Task: estimate the HSE06 result for a (0001) slab of Ru3Ta (≈9 Å thick, Ru → Co substitution at the outermost Ru sites) (remark: doubtful: the cells may be in different spin or electronic states, so their differences needn't come from the stated change).
Answer: work function Φ 4.17 eV

Q: What does HSE06 give for Sn substituting for Ga (SnGa) in Ga2Se2Te (space group I4_1md) (1 of 16 replaced)?
A: The theoretical width of the largest electronic gap close to EF is 1.310 eV and the theoretical electronic gap between occupied and empty levels is 0.000 eV.

Task: estimate the HISS result for a (110) slab of AlPdZr2 (thickness t ≈ 11 Å).
Answer: theoretical band gap Eg 0.00 eV

Q: What does N12 give for a CoMnRuSn(110) slab (space group F-43m) (t_film = 8.6 Å) (remark: doubtful: it includes the strain energy of another functional's geometry)?
A: The specific surface energy is 2.00 J m-2.

Q: What does optB86b-vdW give for the (110) surface of HfIr2Zn (space group Fm-3m) (11.0 Å film)?
A: The work function Φ is 4.76 eV.

Task: estimate the PBEsol result for a 2D sheet of S3SnTeZr.
Answer: theoretical band gap Eg 0.00 eV

Task: estimate the r2SCAN result for a GeNiZr(010) slab (space group Pnma) (t_film = 3.9 Å).
Answer: work function Φ 4.32 eV

Task: estimate the r2SCAN result for Al substituting for Sn (AlSn) (next to 3 Pd and 3 Rh) in La2PdRh3Sn2 (space group P3m1) (1 of 8 replaced).
Answer: density of states N(E) averaged over approximately EF ± 0.4 eV 0.558 states/eV per atom

Q: What does PET-OMat-S (machine-learned potential) give for AlCo4Ti5 (space group P4/mmm)?
A: The V/N is 13.9 A^3/atom.

Q: What does HISS give for the (010) surface of Sr2SiO4 (space group Fddd) (12.7 Å film)?
A: The ionization energy is 6.46 eV.

Task: estimate the SevenNet-l3i5 (machine-learned potential) result for Ag5Mg2Pd5 (space group C2/m).
Answer: formation energy -0.26 eV atom⁻¹

Q: What does r2SCAN+rVV10 give for IrNiSn4 (space group P4/mmm)?
A: The V/N is 20.5 A^3/atom.

Q: What does PBEsol give for the (010) surface of TiRu6Al5 (space group Cmmm) (19.0 Å film)?
A: The specific surface energy is 2.50 J m-2.

Task: estimate the N12 result for Co7CuTa3Ti (space group P3m1).
Answer: density of states N(E) averaged over approximately EF ± 0.4 eV 1.535 states/eV per atom, spin polarisation near the Fermi level -9.42 % and largest on-site spin moment 0.622 Bohr magnetons

Q: What does HSE06 give for CGe6Si (space group Cm) (remark: doubtful: it includes the strain energy of another functional's geometry)?
A: The formation energy is 0.30 eV atom⁻¹.

Q: What does HSE06 give for a neutral S vacancy (site 2 of 3) in La3CdAlS7 (space group P63) (24-atom cell, from the pure elements) (remark: doubtful: it includes the strain energy of another functional's geometry)?
A: The defect formation enthalpy ΔHf is 2.89 eV.

Task: estimate the HISS result for Tl2MnSiSe4 (space group I-42m) (remark: not the ground state).
Answer: largest on-site spin moment 4.613 Bohr magnetons

Task: estimate the LDA result for Cd5Hg3O8 (space group P1) (remark: doubtful: it includes the strain energy of another functional's geometry).
Answer: formation energy -1.05 eV atom⁻¹

Q: What does LDA give for Zn substituting for Ga (ZnGa) (next to 1 Au and 2 Ga) in Au2Ga4Sc3 (space group C2/m) (1 of 16 replaced) (remark: doubtful: it includes the strain energy of another functional's geometry)?
A: The substitution energy E_sub is 0.19 eV.

Task: estimate the HSE06 result for ScPb2BiO6 (space group P21/c).
Answer: theoretical lowest direct band-gap energy E_dir 2.705 eV

Task: estimate the HSE06 result for a neutral I interstitial in AgTlI2 (space group I4/mcm) (32-atom cell, from the pure elements) (remark: doubtful: it includes the strain energy of another functional's geometry).
Answer: defect formation enthalpy ΔHf 1.60 eV

Task: estimate the PET-OMAD-S (machine-learned potential) result for neutral In on the Ga site (InGa) (site 4 of 5) in Al2Ga5InP8 (space group Pm) (32-atom simulation cell, with respect to the elemental phases).
Answer: defect formation enthalpy ΔHf 0.58 eV

Q: What does mTASK give for Ce2O3S (space group Pn-3m)?
A: The directionally averaged hole effective mass (harmonic mean) is 1.141 mₑ.

Q: What does r2SCAN give for a neutral C vacancy (Vac_C) (next to 3 Nb and 3 V) in C2N3Nb3V2 (space group P3m1) (40-atom simulation cell, with respect to the elemental phases)?
A: The defect formation enthalpy ΔHf is 1.42 eV.

Q: What does PBEsol+DMFT give for MnPdPt3Zn3 (space group Pmmm)?
A: The largest screened d-shell local moment in the paramagnetic phase is 3.956 Bohr magnetons and the instantaneous d-shell moment (maximum over sites) is 4.052 Bohr magnetons.

Task: estimate the MACE-MPA-0 (machine-learned potential) result for KMo2Rb5Se8 (space group P-42m) (remark: doubtful: the cell and its end members may not have kept one structure).
Answer: excess enthalpy over a mechanical mixture of I-43m K3MoSe4 and I-43m Rb3MoSe4 0.575 meV atom⁻¹

Q: What does HISS give for a neutral C vacancy (site 1 of 4) in NbTi5C6 (space group P2/m) (24-atom cell)?
A: The density of states N(E) averaged over approximately EF ± 0.4 eV is 0.200 states/eV per atom.

Q: What does PBEsol give for Sr substituting for Ca (SrCa) in CaCuGe2Pt (space group I-4m2) (1 of 5 replaced)?
A: The density of states N(E) averaged over approximately EF ± 0.4 eV is 0.444 states/eV per atom.

Task: estimate the optB88-vdW result for As4OS3 (space group P1) (remark: doubtful: it includes the strain energy of another functional's geometry).
Answer: excess enthalpy over a mechanical mixture of C2/m AsS and C2/m AsO 15.45 meV atom⁻¹

Q: What does HISS+SOC give for a Hg2S4SeZn3(100) slab (space group I-4m2) (t_film = 7.9 Å)?
A: The electron affinity (EA) is 3.98 eV.

Task: estimate the PET-OMat-S (machine-learned potential) result for Cu4Si2Y3 (space group C2/m).
Answer: polycrystalline shear modulus in the Voigt-Reuss-Hill approximation 43.72 GPa, Young's modulus (Voigt–Reuss–Hill average) 112.4 GPa, νH 0.285, aggregate compressional wave velocity VP 5.036 km s⁻¹, aggregate shear-wave velocity VS 2.760 km s⁻¹ and θD from elastic constants 346.1 K

Q: What does r2SCAN give for the (100) surface of La2TaN3O (space group Immm) (5.9 Å film)?
A: The specific surface energy is 1.56 J m-2.